DD-r²SCANH gives monoclinic AlAs4In7P4 (Pm, monoclinic) a calculated maximum bandgap in the neighbourhood of the Fermi energy of 1.142 eV and a calculated HOMO-LUMO gap of 1.142 eV.
BEEF-vdW predicts that the (001) surface plane of orthorhombic CoPd2 (Immm, orthorhombic) (slab thickness = 12.1 Å) has a net spin moment of 0.91 μB per atom.
DFT-PBEsol gives a neutral Mo vacancy (site 1 of 2) in TaWMo2N4 (C2) (24-atom cell, from the pure elements) an energy of formation of -1.01 eV.
DFT-r2SCAN gives neutral antisite Ti on the Zr sublattice in cubic ordered Zr0.5Ti0.5Zn2 (F-43m, cubic) (supercell of 24 atoms) an electronic density of states near the Fermi level (within about 0.4 eV) of 0.418 states/eV per atom, a spin polarisation near the Fermi level of 2.62 %, a total magnetic moment per cell of 10.32 Bohr magnetons and a highest spin magnetic moment among all atomic sites of 1.413 Bohr magnetons.